DFT results

Sc-doped InAs (F-43m, 5.6×10²⁰ cm⁻³, 3.12% of In sites substituted), periodic array of neutral dopants, at the undoped r2SCAN+rVV10 lattice, no spin-orbit coupling by HSE06 on r2SCAN geometries (remark: not checked against measurements) → mean energy E_d − E_v of the Sc-derived d level within the conduction band 2.40 eV, offset from the valence band maximum to the low-energy edge of the scandium d resonance in the conduction band 2.27 eV, maximum energy of the Sc d band within the conduction band (VBM = 0) 2.57 eV, fractional occupancy f of the Sc d resonance in the conduction band 0.0 %, dopant (Sc) contribution to the Sc d level within the conduction band (CB) 44 %